[AM05] D019 MoCo3 (P63/mmc), W substituting for Mo, 25% W: density of states within about 0.4 eV of the Fermi energy = 0.911 states/eV per atom, spin polarization near the Fermi level = -3.52 %, M_tot per cell = 2.675 μ_B, max. atomic spin moment m_s = 0.279 μ_B
[r2SCAN meta-GGA] Ruddlesden–Popper Sr3V2O7, Br atom occupying an O lattice site (site 2 of 3), 1 in 28 (remark: doubtful: the cells may be in different spin or electronic states, so their differences needn't come from the stated change): density of states within about 0.4 eV of the Fermi energy = 0.210 states/eV per atom
[rVV10] orthorhombic TaNb2WS8 (Pmm2), Cl atom occupying a S lattice site (next to 1 Nb and 2 Ta), 1 in 16: density of states within about 0.4 eV of the Fermi energy = 0.478 states/eV per atom
[HSE06 hybrid DFT] hexagonal SrRh6Sb3As (P-6m2): density of states within about 0.4 eV of the Fermi energy = 0.352 states/eV per atom
[r2SCAN meta-GGA] rhombohedral ordered Ta0.5Nb0.5 (R-3m): density of states within about 0.4 eV of the Fermi energy = 0.882 states/eV per atom
[vdW-DF3-opt2] BaRhCu2 (R3m): density of states within about 0.4 eV of the Fermi energy = 0.580 states/eV per atom
[DFT (PBEsol)] cubic Mn7Fe9 (Pm-3m), Cu atom occupying a Fe lattice site (next to 8 Fe), 1 in 18: density of states within about 0.4 eV of the Fermi energy = 1.366 states/eV per atom, spin polarization near the Fermi level = 46.06 %, M_tot per cell = 47.39 μ_B, max. atomic spin moment m_s = 2.186 μ_B
[OFR2] cubic TaNbMoRh (F-43m), neutral Rh monovacancy, 32-atom cell: density of states within about 0.4 eV of the Fermi energy = 0.845 states/eV per atom
[HSE06 hybrid DFT] RbIn4 (I4/mmm), neutral In-on-Rb antisite, 25-atom cell: density of states within about 0.4 eV of the Fermi energy = 0.316 states/eV per atom
[DFT (PBEsol)] NiCuS4, sheet: density of states within about 0.4 eV of the Fermi energy = 0.408 states/eV per atom
[HSE06+D3(BJ)] trigonal Ta6S11Br (P31m), close pair: density of states within about 0.4 eV of the Fermi energy = 0.451 states/eV per atom
[r2SCAN meta-GGA] tetragonal Zr4GaSb (P4/mcc), neutral Sb monovacancy, 24-atom cell: density of states within about 0.4 eV of the Fermi energy = 0.769 states/eV per atom